Calculated properties

formula & symmetry & functional & remark & highest-frequency Γ mode without LO–TO splitting [1/cm] \\
\hline
Cr4AgHgSe8 & F-43m & PET-OMat-S (machine-learned potential) & without LO-TO splitting & 277 \\